Compound & Space group & Functional & Atomic volume [Å³ per atom] \\
\hline
KYPaS₄ & Imma, No. 74 & r2SCAN+rVV10 & 29.5 \\